Simulation summary

DFT (r2SCAN) run on Pb2Sn2SeTe3 (010) in #12, 4.4 Å film finished: γ_surf = 0.18 J/m^2
hybrid DFT (HSE06) run on HgSbP in P3m1, (11-20) surface, 7.7 Å film (remark: doubtful: it includes the strain energy of another functional's geometry) finished: γ_surf = 0.08 J/m^2
DFT (PBEsol) run on CoPdNi2 in P4/mmm, (110) surface, 9.1 Å film finished: γ_surf = 2.32 J/m^2
vdW-DF-C09 run on ordered Cd0.8Zn0.2O (11-20) in #160, 5.2 Å film (remark: doubtful: it includes the strain energy of another functional's geometry) finished: γ_surf = 1.14 J/m^2
mBEEF run on RuCrO4 in Cmmm, (010) surface, 9.6 Å film (remark: doubtful: it includes the strain energy of another functional's geometry) finished: γ_surf = 0.83 J/m^2
DFT (PBEsol) run on SrMg2Pt (11-20) in #160, 13.8 Å film finished: γ_surf = 0.77 J/m^2
DFT (r2SCAN) run on Ti3Pt2NiGe3 (100) in #44, 8.2 Å film finished: γ_surf = 2.17 J/m^2
r2SCAN+D3(BJ)+SOC run on HfGe (110) in #63, 10.4 Å film (remark: doubtful: it includes the strain energy of another functional's geometry) finished: γ_surf = 2.51 J/m^2
rev-vdW-DF2 run on BaRhCu2 (11-20) in #166, 4.3 Å film (remark: doubtful: it includes the strain energy of another functional's geometry) finished: γ_surf = 1.15 J/m^2
DFT (r2SCAN) run on BaCoAuP (100) in #129, 7.6 Å film (remark: doubtful: it includes the strain energy of another functional's geometry) finished: γ_surf = 0.87 J/m^2
MEAM (force field) run on Mn3Co (0001) in #194, 5.8 Å film finished: γ_surf = 1.47 J/m^2
DFT (r2SCAN) run on ScAu8Ga2 in C2/m, (001) surface, 6.5 Å film (remark: doubtful: it includes the strain energy of another functional's geometry) finished: γ_surf = 0.75 J/m^2
hybrid DFT (HSE06) run on Hf5Te4 in I4/m, (101) surface, 10.5 Å film (remark: doubtful: it includes the strain energy of another functional's geometry) finished: γ_surf = 1.18 J/m^2
DFT (r2SCAN) run on Cr3C2 (110) in #63, 8.0 Å film finished: γ_surf = 3.08 J/m^2
MACE-MPA-0 (machine-learned potential) run on Ni6GaAl5 (010) in #65, 18.3 Å film finished: γ_surf = 1.53 J/m^2
optB88-vdW run on Zr4Al (001) in #87, 6.4 Å film (remark: doubtful: it includes the strain energy of another functional's geometry) finished: γ_surf = 1.72 J/m^2
SOGGA run on CoPt5 (110) in #123, 7.7 Å film (remark: doubtful: it includes the strain energy of another functional's geometry) finished: γ_surf = 2.49 J/m^2
r2SCAN+SOC run on Y6GaAs2 (10-10) in #189, 6.8 Å film (remark: doubtful: it includes the strain energy of another functional's geometry) finished: γ_surf = 0.79 J/m^2
DFT (LDA) run on AgInBi (001) in #71, 11.7 Å film finished: γ_surf = 0.94 J/m^2
hybrid DFT (HSE06) run on Ni3Cu (100) in #44, 7.4 Å film (remark: doubtful: it includes the strain energy of another functional's geometry) finished: γ_surf = 1.50 J/m^2
DFT (PBEsol) run on ZrMoN2 (10-10) in #157, 10.6 Å film finished: γ_surf = 3.25 J/m^2
DFT (PBEsol) run on La2AlSi in Amm2, (010) surface, 6.7 Å film finished: γ_surf = 1.22 J/m^2
vdW-DF-cx run on MgZnSSe (11-20) in #160, 4.0 Å film (remark: doubtful: it includes the strain energy of another functional's geometry) finished: γ_surf = 0.59 J/m^2
optB88-vdW run on Ca5Au4Ge (110) in #123, 10.0 Å film (remark: doubtful: it includes the strain energy of another functional's geometry) finished: γ_surf = 0.82 J/m^2